[r2SCAN+U] LiCrO2 (Fd-3m): D_calc = 4.34 g cm⁻³, formation energy ΔE_cp relative to the most competing phases = -138 meV/atom
[DFT (r2SCAN)] rhombohedral Al9BBeO16 (R3m, rhombohedral): D_calc = 3.60 g cm⁻³, formation energy ΔE_cp relative to the most competing phases = 83 meV/atom, cohesive energy E_c = 6.40 eV atom⁻¹
[DFT (r2SCAN)] B2 MoW: D_calc = 14.74 g cm⁻³, formation energy ΔE_cp relative to the most competing phases = -6 meV/atom, cohesive energy E_c = 6.81 eV atom⁻¹, DOS at E_F = 0.45 per eV per atom
[r2SCAN+rVV10] orthorhombic NbTe3 (Cmcm, orthorhombic): D_calc = 7.37 g cm⁻³, formation energy ΔE_cp relative to the most competing phases = 17 meV/atom, cohesive energy E_c = 4.00 eV atom⁻¹, DOS at E_F = 0.41 per eV per atom
[DFT (r2SCAN)] ZnIn6Pb4 (I4/mmm): D_calc = 8.51 g cm⁻³, formation energy ΔE_cp relative to the most competing phases = 24 meV/atom, cohesive energy E_c = 2.45 eV atom⁻¹, DOS at E_F = 0.46 per eV per atom
[DFT (r2SCAN)] cubic Li3Mg4Y (Im-3m, cubic): D_calc = 1.78 g cm⁻³, cohesive energy E_c = 1.89 eV atom⁻¹
[DFT (r2SCAN)] tetragonal AlGe2Zr (P4/mmm, tetragonal): D_calc = 6.21 g cm⁻³, formation energy ΔE_cp relative to the most competing phases = 237 meV/atom, cohesive energy E_c = 4.51 eV atom⁻¹, DOS at E_F = 0.45 per eV per atom
[DFT (r2SCAN)] orthorhombic BCMo2 (Cmcm, orthorhombic): D_calc = 8.63 g cm⁻³, formation energy ΔE_cp relative to the most competing phases = 63 meV/atom, cohesive energy E_c = 6.55 eV atom⁻¹, DOS at E_F = 0.36 per eV per atom [lab value: density 8.74 g/cm³ (from unit cell)]
[r2SCAN+U] monoclinic MnO4Pd (P2/m, monoclinic): D_calc = 6.33 g cm⁻³, formation energy ΔE_cp relative to the most competing phases = 29 meV/atom
[r2SCAN+rVV10] β-NaFeO2-type MgN2Si: D_calc = 3.16 g cm⁻³, formation energy ΔE_cp relative to the most competing phases = -215 meV/atom, cohesive energy E_c = 5.48 eV atom⁻¹ [lab value: density 3.12 g/cm³ (X-ray density, X-ray powder diffraction)]
[DFT (PBEsol)] Hf4Pd3Se (Im-3m): D_calc = 12.99 g cm⁻³, formation energy ΔE_cp relative to the most competing phases = 220 meV/atom, DOS at E_F = 1.03 per eV per atom
[r2SCAN+rVV10] LiZr4S7 (R3m): D_calc = 4.08 g cm⁻³, formation energy ΔE_cp relative to the most competing phases = 67 meV/atom, cohesive energy E_c = 5.70 eV atom⁻¹, DOS at E_F = 0.26 per eV per atom
[r2SCAN+rVV10] tetragonal SnTe3Tl4 (I4/mcm, tetragonal): D_calc = 8.63 g cm⁻³, formation energy ΔE_cp relative to the most competing phases = 0 meV/atom, cohesive energy E_c = 2.88 eV atom⁻¹ [lab value: density 8.65 g/cm³ (tetragonal, calculated from lattice parameters, X-ray density)]
[r2SCAN+rVV10] tetragonal InLaTe (P4/nmm, tetragonal): D_calc = 6.88 g cm⁻³, formation energy ΔE_cp relative to the most competing phases = 149 meV/atom, cohesive energy E_c = 4.29 eV atom⁻¹, DOS at E_F = 0.77 per eV per atom
[DFT (r2SCAN)] orthorhombic H2Mo2N (Fdd2, orthorhombic): D_calc = 8.39 g cm⁻³, formation energy ΔE_cp relative to the most competing phases = 305 meV/atom, cohesive energy E_c = 4.12 eV atom⁻¹, DOS at E_F = 0.38 per eV per atom
[r2SCAN+rVV10] Cd2GaSbS2 (Cmc21): D_calc = 5.10 g cm⁻³, formation energy ΔE_cp relative to the most competing phases = 22 meV/atom, cohesive energy E_c = 3.01 eV atom⁻¹
[DFT (r2SCAN)] orthorhombic GePS (Pnma, orthorhombic): D_calc = 3.22 g cm⁻³, formation energy ΔE_cp relative to the most competing phases = 69 meV/atom, cohesive energy E_c = 3.57 eV atom⁻¹
[DFT (r2SCAN)] cubic Ba2HfO6Ta (Fm-3m, cubic): D_calc = 8.59 g cm⁻³, formation energy ΔE_cp relative to the most competing phases = 37 meV/atom, cohesive energy E_c = 6.93 eV atom⁻¹, DOS at E_F = 0.21 per eV per atom
[DFT (r2SCAN)] tetragonal AgGaSe4Zn2 (I-42m, tetragonal): D_calc = 5.45 g cm⁻³, formation energy ΔE_cp relative to the most competing phases = 9 meV/atom, cohesive energy E_c = 3.03 eV atom⁻¹
[optB86b-vdW] tetragonal LaSb2Te5 (P4/nmm, tetragonal): D_calc = 6.77 g cm⁻³, formation energy ΔE_cp relative to the most competing phases = 68 meV/atom, DOS at E_F = 0.39 per eV per atom
[DFT (PBEsol)] orthorhombic CSc (Pmmn, orthorhombic): D_calc = 3.88 g cm⁻³, DOS at E_F = 0.38 per eV per atom [lab value: CSc (Fm-3m): density 3.59 g/cm³]
[DFT (r2SCAN)] cubic CdRh4Y (F-43m, cubic): D_calc = 10.04 g cm⁻³, formation energy ΔE_cp relative to the most competing phases = -7 meV/atom, cohesive energy E_c = 4.95 eV atom⁻¹, DOS at E_F = 0.76 per eV per atom
[DFT (r2SCAN)] hexagonal AgKMo6S6 (P-6, hexagonal): D_calc = 5.13 g cm⁻³, cohesive energy E_c = 4.67 eV atom⁻¹, DOS at E_F = 0.009 per eV per atom
[r2SCAN+rVV10] diamond (C): D_calc = 3.54 g cm⁻³, formation energy ΔE_cp relative to the most competing phases = 72 meV/atom, cohesive energy E_c = 7.64 eV atom⁻¹ [lab value: density 3.5 g/cm³ (diamond, CVD), cohesive energy 715 kJ/mol (diamond)]
[DFT (r2SCAN)] trigonal GaLi3N4Y2 (P-3m1, trigonal): D_calc = 4.72 g cm⁻³, cohesive energy E_c = 4.62 eV atom⁻¹
[DFT (r2SCAN)] orthorhombic B2MoTa (Amm2, orthorhombic): D_calc = 11.53 g cm⁻³, formation energy ΔE_cp relative to the most competing phases = -5 meV/atom, cohesive energy E_c = 7.20 eV atom⁻¹, DOS at E_F = 0.37 per eV per atom
[r2SCAN+rVV10] rhombohedral As2SeTe2 (R-3m, rhombohedral): D_calc = 6.03 g cm⁻³, formation energy ΔE_cp relative to the most competing phases = 2 meV/atom, cohesive energy E_c = 2.82 eV atom⁻¹
[r2SCAN+rVV10] triclinic SiTe3Tl2 (P-1, triclinic): D_calc = 6.39 g cm⁻³, formation energy ΔE_cp relative to the most competing phases = 39 meV/atom, cohesive energy E_c = 3.06 eV atom⁻¹
[DFT (r2SCAN)] tetragonal H8Sn2Ti5 (P4/mmm, tetragonal): D_calc = 5.28 g cm⁻³, formation energy ΔE_cp relative to the most competing phases = 21 meV/atom, cohesive energy E_c = 3.70 eV atom⁻¹, DOS at E_F = 0.37 per eV per atom
[r2SCAN+rVV10] Cs2TlAs3P4 (Cmc21): D_calc = 4.36 g cm⁻³, formation energy ΔE_cp relative to the most competing phases = 31 meV/atom, cohesive energy E_c = 3.07 eV atom⁻¹
[DFT (r2SCAN)] orthorhombic CdCu2Te4Zn (Pmn21, orthorhombic): D_calc = 6.03 g cm⁻³, formation energy ΔE_cp relative to the most competing phases = 72 meV/atom, cohesive energy E_c = 2.68 eV atom⁻¹, DOS at E_F = 0.61 per eV per atom
[DFT (r2SCAN)] tetragonal SbSn4 (I41/a, tetragonal): D_calc = 5.29 g cm⁻³, formation energy ΔE_cp relative to the most competing phases = 122 meV/atom, cohesive energy E_c = 3.00 eV atom⁻¹, DOS at E_F = 0.50 per eV per atom